First-principles data

Calculations on monoclinic Re$_2$SSe$_6$TeW$_2$ in Pm with r²SCAN+rVV10 yield an average DOS within approximately ±0.4 eV of the Fermi level of 0.363 states/eV per atom and a highest zone-center phonon frequency of the computed cell of 388.1 cm^-1.